DFT results

DFT-LDA run on LiCrRu2 (Fm-3m), (110) face, 8.2-Å-thick slab (remark: doubtful) finished: density of states within about 0.2 eV of the Fermi level = 1.029 states/eV per atom
DFT-LDA run on B11 TiAg (P4/nmm), (110) face, 6.1-Å-thick slab finished: density of states within about 0.2 eV of the Fermi level = 1.216 states/eV per atom
r²SCAN run on TiVSi4 (Amm2), (010) surface, 7.0 Å film finished: density of states within about 0.2 eV of the Fermi level = 0.447 states/eV per atom
GGA-PBEsol run on NbCo2Al (P4/mmm), (110) face, 7.9-Å-thick slab finished: density of states within about 0.2 eV of the Fermi level = 1.109 states/eV per atom
GGA-PBEsol run on alpha-Ta2C, (11-20) face, 4.6-Å-thick slab finished: density of states within about 0.2 eV of the Fermi level = 0.763 states/eV per atom
GGA-PBEsol run on Be (P6_3/mmc), (11-20) face, 6.8-Å-thick slab finished: density of states within about 0.2 eV of the Fermi level = 0.117 states/eV per atom
BLYP run on VN (P63mc), (11-20) surface, 8.9 Å film finished: density of states within about 0.2 eV of the Fermi level = 0.905 states/eV per atom
r²SCAN run on IrSi, (100)-oriented film, thickness of about 8 Å, with substitution of the outermost Si by C (remark: doubtful) finished: density of states within about 0.2 eV of the Fermi level = 0.294 states/eV per atom
GGA-PBEsol run on L11 PtCu (R-3m), (10-10) surface, 6.2 Å film finished: density of states within about 0.2 eV of the Fermi level = 0.826 states/eV per atom
GGA-PBE run on In, (0001)-oriented film, thickness of about 8 Å, with substitution of the outermost In by Al finished: density of states within about 0.2 eV of the Fermi level = 0.485 states/eV per atom
vdW-DF-cx run on Al4P2S3 (P-6m2) finished: density of states within about 0.2 eV of the Fermi level = 0.192 states/eV per atom
WC run on TaMo3N4 (P-3m1), (10-10) face, 7.4-Å-thick slab finished: density of states within about 0.2 eV of the Fermi level = 0.556 states/eV per atom
GGA-PBE run on NiW, (110)-oriented film, thickness of about 9 Å, with substitution of the outermost W by Pt finished: density of states within about 0.2 eV of the Fermi level = 0.982 states/eV per atom
GGA-PBEsol run on Hf3TiN2 (Amm2) finished: density of states within about 0.2 eV of the Fermi level = 0.439 states/eV per atom
r²SCAN run on CoPtSi2 (Pmc21), (010) surface, 17.7 Å film finished: density of states within about 0.2 eV of the Fermi level = 0.264 states/eV per atom
revPBE run on TiNbAl4 (Amm2), (010) face, 7.8-Å-thick slab finished: density of states within about 0.2 eV of the Fermi level = 0.664 states/eV per atom